## SrB₂MnO₆ (space group R-3)
GW (G0W0@r²SCAN) results
calculated widest gap near the Fermi level: 4.088 eV
calculated gap between filled and empty levels: 4.088 eV

## Cs₂GeCl₅Br (space group I4mm)
HSE06 results
remark: doubtful
calculated widest gap near the Fermi level: 3.082 eV